DFT results

## orthorhombic Ga8Te3Se [#38]
hybrid DFT (HSE06) results
remark: doubtful: it includes the strain energy of another functional's geometry
E_form: -0.06 eV/atom

## trigonal Zr2Au4Cd3 [#164]
DFT (r2SCAN) results
E_form: -0.40 eV/atom